Simulation summary

| formula | space group | functional | remark | electron effective mass [m0] |
|---|---|---|---|---|
| Cl3 Hg1 I1 Pb2 | Cm | HISS | - | 0.35 |
| Au4 K1 Nb2 S8 Tl1 | Pm | vdW-DF-C09 | doubtful | 0.69 |
| Br2 Li1 Rb1 | Immm | PBEsol | - | 0.36 |
| Cu1 Lu3 Sb2 Te2 | P-4m2 | SOGGA | doubtful | 1.02 |